Simulation summary

| compound | system | functional | remark | solute segregation energy to the lowest-energy site from a substitutional site in bulk Ru (negative if bound) [eV] |
|---|---|---|---|---|
| phosphorus at the (10-13)[1-210] symmetric tilt grain boundary in hcp ruthenium | one solute atom per 0.67 nm² | GGA-PBEsol | the same calculation in r2SCAN missed its lab check | -1.08 |